Calculated properties

Ti6O (#162), -1% strain applied along the [11-20] axis | HISS | calculated band-gap energy 0.00 eV
Mo2CaSrO8 (#82) | mTASK (remark: doubtful) | harmonic mean of the directional hole effective masses 2.509 m_e
InAuBa (#187) | LDA | calculated band-gap energy 0.00 eV
Si2CSn (Fmm2) | PET-MAD-S 1.6 (machine-learned potential) | V/N 18.5 Å3/atom
ordered Hg0.2Zn0.8Te (#160), pressurized to 2 GPa | HSE06 | calculated smallest valence-to-conduction band gap at the same k-point 1.432 eV
LuFr3F6 (#87) | PET-MAD-S 1.6+D3(BJ) (machine-learned potential) (remark: without LO-TO splitting) | highest-frequency Γ mode without LO–TO splitting 454 cm-1
Al3C (R-3m) | r2SCAN | ρ_ph(300 K) in the ab plane 8.007 micro-ohm cm | ρ_ph(300 K) along c 16.86 micro-ohm cm | λ_ep 0.478 | electron MFP at 300 K 12.57 nm
TaPtGa (F-43m) | HSE06 | calculated smallest valence-to-conduction band gap at the same k-point 1.646 eV
ZrBa6S8 (#225) | rVV10 (remark: doubtful: it includes the strain energy of another functional's geometry) | ΔH_f -2.16 eV/atom
ZrAgKF6 (#149) | rSCAN (remark: doubtful: it includes the strain energy of another functional's geometry) | ΔH_f -3.21 eV/atom
LuY3Sb2Te2 (#8) | optB88-vdW | DOS near E_F (about ±0.4 eV) 0.418 states/eV per atom
Mg3Nb2O8 (C2/m), -1.5% uniaxial strain along [001] | PBEsol | V/N 11.7 Å3/atom